DFT results

According to PBEsol, a neutral Hg-on-In antisite (next to 2 Hg and 4 Te) in In4HgTe3 (space group P2/c) (32-atom cell, from the pure elements) has a formation energy of 0.2 eV.
According to r2SCAN+SOC, a neutral Ba vacancy in trigonal BaSi2 (space group P-3m1) (27-atom cell, Ba-rich) has a formation energy of 2.6 eV.
At the r2SCAN level, V(F)^0 (site 4 of 6) in Ag3SbF12 (space group P-1) (32 atoms per supercell, pure elements as reference) shows a formation energy of 1.8 eV.
At the PET-MAD-S 1.6 (machine-learned potential) level, V(Ag)^0 in SrAg2Te2 (strontium silver telluride) (space group I4/mmm) (25 atoms per supercell, pure elements as reference) shows a formation energy of 0.3 eV.
According to TM, Te(i)^0 in La2YIn3Te6 (lanthanum yttrium indium telluride) (space group C2/m) (36 atoms per supercell, pure elements as reference) (remark: doubtful: it includes the strain energy of another functional's geometry) has a formation energy of 0.6 eV.
According to PBEsol, Sb(As)^0 (next to 6 Hf) in Hf3ZrSb2As2 (space group P3m1) (32 atoms per supercell, pure elements as reference) has a formation energy of 1.6 eV.
At the MACE-MPA-0 (machine-learned potential) level, a neutral Mg vacancy in MgScTiS4 (space group Imma) (28-atom cell, from the pure elements) shows a formation energy of 1.7 eV.
At the r2SCAN level, V(Ir)^0 in Zr-Ir-In compound ZrIrIn5 (space group P4/mmm) (28 atoms per supercell, pure elements as reference) shows a formation energy of 1.2 eV.
At the r2SCAN+D3(BJ)-ATM level, a neutral Au vacancy (site 2 of 2) in Ba6PtAu2P (space group R3) (40-atom cell, from the pure elements) shows a formation energy of 1.3 eV.
According to r2SCAN+SOC, Si(Mg)^0 in Mg2LaSi2 (magnesium lanthanum silicide) (space group P4/mmm) (40 atoms per supercell, pure elements as reference) (remark: doubtful: it includes the strain energy of another functional's geometry) has a formation energy of 1.2 eV.
According to SevenNet-l3i5 (machine-learned potential), O(i)^0 in YCuO3 (yttrium copper oxide) (space group Pnma) (40 atoms per supercell, pure elements as reference) has a formation energy of 1.4 eV.
At the r2SCAN level, V(Pd)^0 in La-Pd-Ag-Sn compound LaPdAgSn2 (space group P4/nmm) (30 atoms per supercell, pure elements as reference) shows a formation energy of 1.5 eV.
At the PBEsol level, a neutral Pd vacancy (11-fold site) in Pd8As2P (space group P-1) (33-atom cell, from the pure elements) shows a formation energy of 0.5 eV.
According to MACE-MPA-0+D3(BJ) (machine-learned potential), O(i)^0 in In7GaAs6Sb2 (space group Pm) (32 atoms per supercell, pure elements as reference) has a formation energy of -1.3 eV.
According to TM, a neutral La vacancy in CaMg2LaAg4 (space group R-3m) (32-atom cell, from the pure elements) (remark: doubtful: it includes the strain energy of another functional's geometry) has a formation energy of 1.7 eV.
At the HSE06 level, V(N)^0 (site 2 of 5) in Ga7AlN5P3 (space group Pm) (32 atoms per supercell, pure elements as reference) (remark: doubtful: it includes the strain energy of another functional's geometry) shows a formation energy of 1.8 eV.